Simulation summary

Crystal  Case  Method  N–H bond length for the most positively charged H [Å]  Vibrational ZPE [kJ mol⁻¹]  Coordination number of palladium
aqueous [Pd(C2H4NO2)2]  square planar, singlet, ligand bound by 2 amine N and 2 carboxyl O; ligand, in any protonation state: glycinate  B3LYP-D4/C-PCM with no outer waters  1.024  373.5  4